Calculated properties

Calculations on Lu₂O₃(110) on top of Li₂Se(110) with r²SCAN+rVV10 yield a W_sep of 1.03 J/m², a minimum distance across the interface d_min of 1.85 angstrom and an interfacial dipole energy of -1.52 eV. Calculations on the fcc Co(110)/PtO₂(010) interface with r²SCAN+rVV10 with HSE06 band edges (remark: this method failed a lab check: a barrier's change between two metals on one substrate) yield an electron injection barrier of 1.02 eV and a hole injection barrier of 1.09 eV. With r²SCAN+rVV10, we obtain for Au(001) on MgF2(110) (rutile structure) a film–substrate separation of 2.20 angstrom. With r²SCAN+rVV10 with HSE06 band edges, we obtain for an Au(111)/BaF₂(110) stack an electron injection barrier of 5.01 eV. With a dielectric-dependent hybrid + spin-orbit coupling, we obtain for the β-AlInₓGa₁₋ₓO₃ (x = 0.25)/β-Ga₂O₃ heterojunction on a (−201) β-Ga₂O₃ substrate a conduction band offset E_c(β-Ga₂O₃) − E_c(β-AlIn₀.₂₅Ga₀.₇₅O₃) of -0.657 eV, a calculated band gap of β-AlIn₀.₂₅Ga₀.₇₅O₃ of 5.746 eV and a calculated band gap of β-Ga₂O₃ of 5.050 eV. Calculations on crystalline MoW on amorphous ZrO2 with 2 O/nm² between them with r2SCAN meta-GGA (remark: a learned potential made the glass; this method failed its lab check) yield a gate electrode EWF of 4.058 eV. Calculations on the TaSb₂(20-1)/BaTe(100) interface with r²SCAN+rVV10 with HSE06 band edges (remark: this method failed a lab check: a barrier's change between two metals on one substrate) yield an electron injection barrier of 1.52 eV and a hole injection barrier of 0.52 eV. With HSE06 hybrid DFT, we obtain for In substituting for Ga at the NiAl(001)/GaAs(001) interface (2D concentration of 1.56×10¹⁴ atoms per cm²) (remark: a coarse k-mesh; an idealized interface; the same calculation in r2SCAN failed its lab check on Si and Ge) a change in electron barrier height upon doping of -0.01 eV. With HSE06 + spin-orbit coupling, we obtain for the GaAs₁₋ₓSbₓ (x = 0.5625)/Al₀.₃₇₅Ga₀.₆₂₅As₀.₅₆₂₅Sb₀.₄₃₇₅ heterojunction on a (001) InP substrate a conduction band offset E_c(Al₀.₃₇₅Ga₀.₆₂₅As₀.₅₆₂₅Sb₀.₄₃₇₅) − E_c(GaAs₀.₄₃₇₅Sb₀.₅₆₂₅) of 0.253 eV, a valence band offset E_v(GaAs₀.₄₃₇₅Sb₀.₅₆₂₅) − E_v(Al₀.₃₇₅Ga₀.₆₂₅As₀.₅₆₂₅Sb₀.₄₃₇₅) of 0.271 eV, a calculated band gap of GaAs₀.₄₃₇₅Sb₀.₅₆₂₅ of 0.693 eV and a calculated band gap of Al₀.₃₇₅Ga₀.₆₂₅As₀.₅₆₂₅Sb₀.₄₃₇₅ of 1.216 eV. Calculations on C2/c Nb2O5(100) on P-6m2 WN(0001) with r²SCAN+rVV10 (remark: an idealized interface; this method failed its lab check) yield a reciprocal of the frozen-ion interface capacitance per unit area of -1.4 m²/F and an EOT increase with ions held fixed of -0.5 angstrom. With r²SCAN+rVV10 with HSE06 band edges, we obtain for MgTi₂O₅(001) with a GdTaO₄(010) overlayer (remark: 4f levels left out) a valence band offset E_v(GdTaO₄) − E_v(MgTi₂O₅) of -0.45 eV and a conduction band offset E_c(GdTaO₄) − E_c(MgTi₂O₅) of 0.70 eV. With r²SCAN+rVV10, we obtain for InBi(001) on top of ZnSiN₂(100) (remark: this method failed a lab check: work of separation) a W_sep of 0.72 J/m². With r²SCAN+rVV10, we obtain for cubic LaAlO₃(110) on top of BAs(110) a W_sep of 1.37 J/m², a minimum distance across the interface d_min of 1.43 angstrom and an interfacial dipole energy of -1.80 eV. With r²SCAN+rVV10 with HSE06 band edges, we obtain for rhombohedral Ga₂O₃(01-12) with a HfO₂(010) (Pbca) overlayer a valence band offset E_v(HfO₂) − E_v(Ga₂O₃) of 0.49 eV and a conduction band offset E_c(HfO₂) − E_c(Ga₂O₃) of 1.86 eV. When the interface of Ga2O3 with HfO2 is measured, the valence band offset is 0.5 eV (HfO2's edge is the higher, Ga2O3 is beta phase). When the interface of HfO2 with Ga2O3 (β) is measured, the conduction band offset is 1.3 eV (HfO2's edge is the higher, 298 K, 40 nm HfO2 film on Ga2O3, assuming HfO2 tunnelling mass 0.11, Fowler-Nordheim tunnelling). With r²SCAN+rVV10, we obtain for BaZrO₃(110) on top of CoSi₂(110) (remark: an idealized interface; this method failed its lab check) a reciprocal of the frozen-ion interface capacitance per unit area of -2.5 m²/F and an EOT increase with ions held fixed of -0.9 angstrom. Calculations on PtTa on amorphous HfSiO4 with r²SCAN with HSE06 band edges (remark: a learned potential made the glass; doubtful) yield a hole injection barrier of 4.279 eV. Calculations on SiO₂/Si(110):In_Si, interface site, graded model (2D concentration of 1.59×10¹⁴ atoms per cm²) with r2SCAN meta-GGA (remark: energies inside the insulator are largely the cost of charging the slab; an idealized interface; this method failed its lab check) yield a relative energy when substituting for Si in the bulk-like region of Si (main interface site = 0) of 0.38 eV, a ΔE vs. main interface site (Si site, atomic layer 5 of Si) of 0.35 eV, a site energy when replacing a host atom in the second silicon atomic layer, with the main interface site taken as zero of 0.00 eV, a total energy with the impurity replacing Si in the first atomic layer of Si minus that with it at the main interface site of 0.23 eV, a ΔE (substituting for Si in bulk SiO₂, relative to the main interface site) of 5.83 eV and a ΔE (interstitial in SiO₂ interior minus main interface site) of 1.13 eV. With r²SCAN+rVV10, we obtain for LaSb(100) on top of hexagonal CdS(10-10) a minimum distance across the interface d_min of 2.88 angstrom and an interfacial dipole energy of -0.97 eV. With HSE06 hybrid DFT, we obtain for CuBr (copper monobromide) (F-43m, #216) a calculated bandgap including spin-orbit coupling of 2.19 eV. As measured, it has a band gap of 2.94 eV (cubic, 300 K, direct). With r²SCAN+rVV10, we obtain for c-BN(110) on top of Fe(110) (remark: this method missed its lab check) a cross-plane DC dielectric constant of the film of 7.13. With r²SCAN+rVV10, we obtain for Ni₂Si(001) on top of In₂O₃(110) a minimum distance across the interface d_min of 1.66 angstrom and an interfacial dipole energy of 1.14 eV. With r²SCAN with HSE06 band edges, we obtain for the interface between MoNi₄ and β-Ga₂O₃(001) (remark: this method failed its lab check) an electron injection barrier of 0.49 eV and a hole injection barrier of 3.70 eV. With r2SCAN meta-GGA, we obtain for yttrium in ruthenium at 700 K a free energy of grain boundary segregation of -0.913 eV, a solute segregation energy at the strongest trapping site of -1.715 eV and a lattice volume expansion per solute atom of 9.905 Å3. With r²SCAN+rVV10, we obtain for Pnma HfSi(210) on P21/m HfS3(001) (remark: this method failed a lab check: work of separation) a W_sep of 0.86 J/m².